Simulation summary

VTa$_{2}$NbC$_{4}$ (space group R$\bar{3}$m, No. 166) by SG4 -> density of states within about 0.4 eV of the Fermi level 0.382 states/eV per atom